Computed values

r2SCAN ΔSCF on r2SCAN+rVV10 geometries predicts that a Cl atom (bonded to 3 Ru of the surface) of reacted Si(nPr)Cl3 (split into C3H7Cl2Si (on Ru) and Cl (on Ru)) on clean Ru(0001) (adsorption density 0.99 nm⁻²) (remark: not checked against measurements; other products may be lower) has a core-level Cl 2p3/2 binding-energy shift (relative to Cl bonded to Si in gaseous Si(nPr)Cl3, after adding the adsorbate-free surface's work function) of -2.21 eV, an initial-state part of the Cl 2p3/2 shift (relative to Cl bonded to Si in gaseous Si(nPr)Cl3, after adding the adsorbate-free surface's work function) of 1.10 eV and a final-state (screening) part of the Cl 2p3/2 shift (relative to Cl bonded to Si in gaseous Si(nPr)Cl3, after adding the adsorbate-free surface's work function) of -3.31 eV.

HSE06 ΔSCF on r2SCAN+rVV10 geometries predicts that a Cl atom (bonded to Zr; one of 4 alike) of intact adsorbed ZrCl4 on dried amorphous SiO2, with strained, exposed Si and 1.4 free OH per nm² (coverage 0.69 per nm²) (remark: not checked against measurements; one small patch, and a learned potential made the glass; the surface is metastable, as it has a lower form; at best metastable, as a reacted form is lower) has a Cl 2p3/2 core-level shift with respect to Zr-bound Cl in gaseous ZrCl4 of -1.32 eV.

HSE06 ΔSCF on r2SCAN+rVV10 geometries gives a Cl atom (bonded to Ge; Cl-Ge 2.13 Å; one of 3 alike) of intact adsorbed GeCl4 on amorphous Al2O3 with 7.2 OH per nm² (coverage 0.90 per nm²) (remark: not checked against measurements; one small patch, and a learned potential made the glass; the surface is metastable, as it has a lower form; a bond of the surface opens) a Cl 2p3/2 core-level shift with respect to Ge-bound Cl in gaseous GeCl4 of -1.97 eV.